Computed values

compound, symmetry, case, theory, result, lab value
Ag1 Al6, R-3m, "neutral native Al interstitial, 28-atom cell", MS0, density of states N(E) averaged over approximately EF ± 0.4 eV 0.318 states/eV per atom, -
Au1 Ca1 Ga2 Zn1, Imm2, "neutral Au-on-Ga antisite defect (4-fold site), 25-atom cell", PBEsol, density of states N(E) averaged over approximately EF ± 0.4 eV 0.398 states/eV per atom, -
antiperovskite Mn4N, Pm-3m, -, LDA, density of states N(E) averaged over approximately EF ± 0.4 eV 1.423 states/eV per atom; degree of spin polarisation around EF 17.30 %; largest local spin magnetic moment μ_spin 3.618 Bohr magnetons, "ordered moment = 3.8 μB (for Mn, 1a site)"
Ga2 La1 Ni4 Y1, P-6m2, "neutral La-on-Ni antisite defect (next to 3 Ga, 1 La, 3 Ni and 3 Y), 32-atom cell", TM, density of states N(E) averaged over approximately EF ± 0.4 eV 0.702 states/eV per atom, -
AgSn4, C2/m, -, PBEsol, density of states N(E) averaged over approximately EF ± 0.4 eV 0.444 states/eV per atom, -
Ti3Zn3N, Fd-3m, "Hf substituting for Ti, 1 in 12", r²SCAN, density of states N(E) averaged over approximately EF ± 0.4 eV 0.678 states/eV per atom, -
Al4 Co1 Cu1 Ni2, R-3m, -, PBEsol, density of states N(E) averaged over approximately EF ± 0.4 eV 0.382 states/eV per atom, -
Ag3 Ni3 Sn2, Pmm2, "neutral Ni vacancy (site 1 of 2), 32-atom cell", HISS, density of states N(E) averaged over approximately EF ± 0.4 eV 0.353 states/eV per atom, -
Mo2 Ta1, P-3m1, "substitutional W impurity at the Mo site (next to 2 Mo and 6 Ta), 1 in 24", HSE06, density of states N(E) averaged over approximately EF ± 0.4 eV 0.433 states/eV per atom, -
La3 P2 Pt3, Cmcm, -, HLE17, density of states N(E) averaged over approximately EF ± 0.4 eV 1.011 states/eV per atom, -
Cu4 Sc3 Sn2, P31m, "substitutional Pt impurity at the Cu site (9-fold site), 1 in 12", r²SCAN, density of states N(E) averaged over approximately EF ± 0.4 eV 0.554 states/eV per atom, -
Ti6IrGe2, P-62m, "neutral Ti vacancy (13-fold site), 27-atom cell", HSE06, density of states N(E) averaged over approximately EF ± 0.4 eV 0.737 states/eV per atom, -
Mg2 Rh3 Si1, Cmmm, "neutral Mg vacancy (next to 4 Mg, 8 Rh and 2 Si), 36-atom cell", HSE06, density of states N(E) averaged over approximately EF ± 0.4 eV 0.242 states/eV per atom, -
Ni5 Pd1 Se8, I-4m2, "neutral native Se interstitial, 28-atom cell", HISS, density of states N(E) averaged over approximately EF ± 0.4 eV 0.353 states/eV per atom, -
Hf3 N6 Ti1 Zr2, P-3m1, -, PBEsol, density of states N(E) averaged over approximately EF ± 0.4 eV 0.320 states/eV per atom, -
Mo1 Nb1 W6, P4/mmm, "neutral Mo-on-W antisite defect (site 3 of 3), 32-atom cell", optB88-vdW, density of states N(E) averaged over approximately EF ± 0.4 eV 0.455 states/eV per atom, -
Ag5 Au1 Sb4 Sn4, P-1, -, PBEsol, density of states N(E) averaged over approximately EF ± 0.4 eV 0.418 states/eV per atom, -
Nb1 S8 Ta2 W1, Pmm2, "neutral Ta vacancy (site 2 of 2), 24-atom cell", HISS, density of states N(E) averaged over approximately EF ± 0.4 eV 0.367 states/eV per atom, -
AlB2-type NbB₂, P6/mmm, "substitutional As impurity at the Nb site, 1 in 8", LDA, density of states N(E) averaged over approximately EF ± 0.4 eV 0.321 states/eV per atom, -
C1 Nb1 Ta1, P3m1, "neutral Ta vacancy, 27-atom cell", vdW-DF-C09, density of states N(E) averaged over approximately EF ± 0.4 eV 0.490 states/eV per atom, -
Ir1 Ni3 Sc2, R-3m, -, HISS, density of states N(E) averaged over approximately EF ± 0.4 eV 0.547 states/eV per atom, -
Zr3AlC2 MAX phase, P63/mmc, "Sc substituting for Zr (3-fold site), 4.17% Sc", LDA, density of states N(E) averaged over approximately EF ± 0.4 eV 0.336 states/eV per atom, -
Ca4Ga8SnGe3, I4/mmm, -, r²SCAN, density of states N(E) averaged over approximately EF ± 0.4 eV 0.411 states/eV per atom, -
Ta3V3Nb, R-3, -, PBEsol, density of states N(E) averaged over approximately EF ± 0.4 eV 1.514 states/eV per atom; Ta₆Nb–V₆Nb mixing energy (R-3 endmembers as reference) 18.81 meV per atom, -